r2SCAN gives the recoil ejection of HfF(OH) from the surface of amorphous HfO2 with 6.7 OH per nm², then modified (added HF: 1.7 per nm²) (kick along the outward normal to the group HfF(OH) as a whole, which has 4 Hf-O bonds to the surface and whose Hf lies 2.06 Å below the highest atom, 1.19 nm² cell at 0 K) (remark: not checked against measurements; a learned potential made the glass) an unrelaxed removal energy of neutral HfF(OH) (all atoms fixed) of 15.92 eV.